Computed values

With GW (G0W0 from LDA), we obtain for 2H-WSe$_{2}$ [P6$_{3}$/mmc, no. 194] (remark: doubtful) a computed band gap E$_{g}$ of 1.64 eV. When it is measured, the band gap is 1.2 eV (indirect).
With PBE+D3(BJ), we obtain for In2 Zn1 [I4/mcm, no. 140] (+0.8% [001] uniaxial strain) a computed band gap E$_{g}$ of 0.00 eV.